Simulation summary

When hexagonal Hg₃Ru₂Y [#191] is calculated with DFT-PBEsol (remark: without LO-TO splitting), the highest Γ-point phonon frequency is 225 cm-1.